First-principles data

- Pd6ZnSi (I4/mmm), (100) surface, 6.1 Å film: r²SCAN (remark: doubtful) DOS within ~0.2 eV of EF 0.729 states/eV per atom
- TiMnCoSn (F-43m, no. 216), Mo_Mn defect, on 1 of 8 sublattice sites: r²SCAN (remark: doubtful: the cells may be in different spin or electronic states, so their differences needn't come from the stated change) ⟨dNN⟩ (dopant site, 8-fold coordination) 2.666 angstrom
- K3NaFe2O8 (P-3m1, no. 164): r²SCAN maximum site-projected spin moment 1.338 μ_B
- La, (0001) film, about 15 Å thick, with Ca for the outermost La: r²SCAN WF 3.18 eV
- (10-11) MgZr2 surface (C2/m, no. 12), film 10.9 angstroms in thickness: LDA WF 3.99 eV
- tetra-auricupride (AuCu), Si_Au defect, on 1 of 16 sublattice sites: r²SCAN unit-cell parameter a 2.880 angstrom, c-axis length 3.474 angstrom, ⟨dNN⟩ (dopant site, 12-fold coordination) 2.664 angstrom, relative change in mean atomic volume -0.786 %
- WSnS4 (C2/m, no. 12): r2SCAN+rVV10 DOS within ~0.4 eV of EF 0.325 states/eV per atom
- Pt2Pd7 (P-31m, no. 162), V_Pt[0] defect, 27-atom simulation cell, Pd-rich chemical potentials: r²SCAN ΔEf 1.28 eV
- MgScNi4 (F-43m, no. 216), V_Ni[0] defect, simulation box of 24 atoms: r²SCAN DOS within ~0.4 eV of EF 0.839 states/eV per atom
- (110) Hf3Ru2Ni surface (P4/mmm, no. 123), film 11.3 angstroms in thickness: r²SCAN nearest-neighbor distance averaged over all atoms 2.683 angstrom, distance between the top and bottom atomic planes of the slab 9.232 angstrom, minimum distance between any two atoms 2.561 angstrom
- TaNbMo2C2 (P3m1, no. 156), Zr_Ta defect, on 1 of 4 sublattice sites: TM DOS within ~0.4 eV of EF 0.383 states/eV per atom
- (100) BaAg2GaGe surface (P4/nmm, no. 129), film 4.5 angstroms in thickness: r²SCAN surface energy σ 0.74 J/m²
- CoCuIn3 (P3m1, no. 156), Al_In defect (next to 3 Co and 3 Cu), on 1 of 18 sublattice sites: r2SCAN+rVV10 substitution energy -0.52 eV
- Pt6Ag3AuCu4 (P1): PET-OMAD-S (machine-learned potential) formation energy 0.00 eV per atom
- Ga7AlP2As6 (R3m, no. 160), In_Ga defect (site 4 of 7), on 1 of 21 sublattice sites: PBEsol+D3 (remark: doubtful: it includes the strain energy of another functional's geometry) substitution energy 0.24 eV
- Fe12GaSn (P2/m): r²SCAN DOS within ~0.4 eV of EF 0.564 states/eV per atom, spin polarization near the Fermi level -40.31 %, maximum site-projected spin moment 2.755 μ_B, excess enthalpy over a mechanical mixture of R-3m Fe6Ga and R-3m Fe6Sn 3.210 meV/atom
- Pt2CuAl (P4/mmm, no. 123), Au_Cu defect, on 1 of 8 sublattice sites: GGA-PBEsol substitution energy 0.68 eV
- IrPtSn4 (P4/mmm, no. 123), Cu_Ir defect, on 1 of 4 sublattice sites: r²SCAN (remark: doubtful) DOS within ~0.4 eV of EF 0.304 states/eV per atom
- ferruccite (NaBF4) (Cmcm, no. 63), (100) facet, film 6.8 angstroms in thickness: optB88-vdW electron affinity (EA) 1.83 eV
- MgCdSSe (P3m1, no. 156), H_i[0] defect, simulation box of 48 atoms: DD-r2SCANH calculated largest energy gap near the Fermi level 2.036 eV, calculated occupied-unoccupied gap 0.000 eV
- (010) Cs2BaI4 surface (C2/m, no. 12), film 12.7 angstroms in thickness: SG4 electron affinity (EA) 2.05 eV
- Bi2IBr5 (P1, no. 1): PBEsol+D3 (remark: doubtful: it includes the strain energy of another functional's geometry) formation energy -0.95 eV per atom
- La2Ni4GeP3 (P4mm), neutral La vacancy (next to 4 Ge, 4 La, 8 Ni and 6 P), 30-atom cell: GGA-PBEsol DOS within ~0.4 eV of EF 0.601 states/eV per atom
- Sc5PtAu4 (P4/mmm, no. 123): GGA-PBEsol (remark: without LO-TO splitting) highest Γ-point phonon frequency 267 cm^-1
- Yb2SnGe2 (P4/mbm, no. 127), V_Ge[0] defect, 30-atom cell, chemical potentials of the pure elements: HSE (remark: doubtful: it includes the strain energy of another functional's geometry) ΔEf 0.65 eV
- CoCuC8N12 (Cmmm, no. 65): rev-vdW-DF2 (remark: not the ground state; doubtful) calculated band gap Eg 0.00 eV
- (100) Pt4Si surface (P4/nmm, no. 129), film 7.9 angstroms in thickness: GGA-PBEsol surface energy σ 1.96 J/m²
- LaYAgCu (P4mm), Fe substituting for Cu, 1 in 8: r²SCAN unit-cell parameter a 3.584 angstrom, c-axis length 7.409 angstrom, ⟨dNN⟩ (dopant site, 13-fold coordination) 3.228 angstrom, relative change in mean atomic volume -0.780 %
- RuSe2 (C2/m, no. 12), nanosheet, 2L: r2SCAN+D3(BJ) nearest-neighbor distance averaged over all atoms 2.435 angstrom, height difference Δz between the highest and lowest atoms 9.337 angstrom, avg. interlayer spacing 5.860 angstrom
- La3Sb (Pm-3m), Ga substituting for Sb, 1 in 8: HSE substitution energy 1.74 eV
- K3ScTa2O9 (P-3m1, no. 164): HISS DOS within ~0.4 eV of EF 0.450 states/eV per atom
- SrCaGa2 (Amm2), (010) surface, 4.1 Å film: GGA-PBEsol (remark: doubtful) DOS within ~0.2 eV of EF 0.482 states/eV per atom